Calculated properties

hybrid DFT (HSE06) predicts that a near-interface Al_Si defect on a Si DB site (three N neighbors) in the SiO2/Si3N4 stack (2.0 Å into the amorphous Si3N4 from interface 1) (remark: one site in one model; the glass itself may hold the carrier; this method missed its lab check) has an Et − Ev (-1/-3), a-Si3N4 of 4.22 eV.